Computed values

| formula | space group | functional | K_0 [GPa] | experiment |
|---|---|---|---|---|
| orthorhombic ThH2S | Pmmn | DFT (r2SCAN) | 77 | - |
| tetragonal In2Sb3O10 | P-421m | DFT-PBEsol | 176 | - |
| monoclinic W2HfO8 | C2/c | DFT (r2SCAN) | 53 | W2HfO8 (α, P213): bulk modulus 69 GPa (298 K) |
| triclinic Ta2HfMg3Nd2La2Ba2O18 | P-1 | DFT (r2SCAN) | 147 | - |
| BiMgCdAlTe2 | P63mc | r2SCAN+rVV10 | 42 | - |
| rhombohedral Mg9Sc4N3 | R-3m | DFT (r2SCAN) | 63 | - |
| In3SnSi4O14 | P2 | DFT (r2SCAN) | 153 | - |
| triclinic Au2Zn2CuAgSi2Te8 | P1 | DFT (r2SCAN) | 52 | - |
| AcPb3 | R-3m | DFT (r2SCAN) | 46 | - |
| rhombohedral RhBO3 | R-3c | DFT (r2SCAN) | 231 | - |
| orthorhombic NbTaCaO4 | Pma2 | DFT (r2SCAN) | 171 | - |
| orthorhombic CdAs2 | C2221 | DFT (r2SCAN) | 43 | - |
| tetragonal Al2HgGeAs4 | I-42m | DFT (r2SCAN) | 69 | - |
| CaBeSiO4 | Cc | DFT (r2SCAN) | 105 | - |
| SrCuGa3 | I4mm | DFT (LDA) | 74 | - |
| tetragonal Be4ZnTe5 | I-4m2 | DFT (r2SCAN) | 57 | - |
| CaTiPd2Bi2 | I-42d | DFT (r2SCAN) | 85 | - |
| trigonal Al3RuMn | P3m1 | DFT (r2SCAN) | 118 | - |
| monoclinic Al3YO6 | C2/c | DFT (r2SCAN) | 171 | - |
| monoclinic MoNa4O5 | P21/c | DFT (r2SCAN) | 61 | - |
| orthorhombic Sn2NiLa | Cmcm | DFT (r2SCAN) | 83 | - |
| orthorhombic VAgCs2Se4 | Fddd | r2SCAN+rVV10 | 18 | - |
| orthorhombic CdRbAsTe3 | Pmn21 | DFT (r2SCAN) | 13 | - |
| Mn3N | P6322 | DFT (r2SCAN) | 92 | - |
| MnFeO2 | P-4m2 | r2SCAN+U | 113 | - |
| LuPtSn | P-62m | DFT (r2SCAN) | 126 | - |
| monoclinic YAl3B3O12H3 | Cc | r2SCAN+rVV10 | 171 | - |
| ZrNb7 | P4/mmm | DFT (r2SCAN) | 158 | - |
| hexagonal CdI | P63/mmc | r2SCAN+rVV10 | 16 | - |
| monoclinic MoVO5F | Pc | DFT (r2SCAN) | 35 | - |
| hexagonal AlOF | P-6m2 | DFT (r2SCAN) | 182 | - |
| orthorhombic MoCuBa2O6 | Cmc21 | r2SCAN+U | 115 | - |